crystal & space group & case & method & remark & result \\
\hline
tetragonal molybdenum disilicide & I4/mmm & chlorine interstitial defect, other low-energy position, Cl in place of a host Si pushed off-site, Cl neighbors Mo ×5 and Si ×5, Cl offset 0.22 Å from the nearest regular Si lattice site & RPBE on rescaled r2SCAN geometries & not checked against measurements & energy above the r2SCAN ground-state configuration (Cl coordinated by 2 Mo and 6 Si, ZPE not included) 0.25 eV \\
In$_{2}$O$_{3}$ in the amorphous phase & - & O atom (bonded to 3 In; 2.69 Å from the defect) at an O vacancy holding one H (charge +1; as H on metal; the missing O was bonded to 4 In; nearest metals In at 2.2 Å, In at 2.3 Å, In at 2.3 Å, In at 2.6 Å and In at 3.9 Å) & HSE06 on r2SCAN geometries & such values missed their lab check; a learned potential made the glass & NQCC C_Q for ¹⁷O -2.72 MHz \\
amorphous In-Zn oxide (In:Zn = 1:5) & - & Zn atom (bonded to 4 O; 3.66 Å from the defect) at interstitial H (charge -1; as H on metal; nearest metals Zn at 1.6 Å, In at 1.9 Å, Zn at 2.2 Å, Zn at 3.1 Å and In at 3.2 Å) & r2SCAN & not checked against measurements; a learned potential made the glass; usually not the lowest form at this charge; includes a lasting rearrangement of the glass; without the cell's charged background, about 0.2 eV higher per unit of positive charge; with the core hole its sign may differ & initial-state chemical shift of the Zn 1s binding energy from its mean in the defect-free film -0.29 eV; initial-state Zn 1s core-level shift (CLS) from the same atom's binding energy in the pristine structure -0.26 eV \\
polar Pca2₁ HfO$_{2}$ containing Mg on 6.25% of cation sites together with compensating O-site vacancies on 3.12% of O sites & - & (001) epitaxial film, -2% biaxial strain, alloy modeled by one Hf$_{30}$Mg$_{2}$O$_{62}$ SQS & LDA & not checked against measurements & mean strain-clamped static permittivity, electronic plus ionic 21.6; clamped out-of-plane dielectric constant of the film (static) 24.8; ⟨ε$_{∞}$⟩ 5.03; ε$_{11}$^S (static, a = long axis) 18.5; constant-strain static dielectric constant, b-axis component 21.6; ε$_{c}$ at fixed strain (static, polar axis) 24.8 \\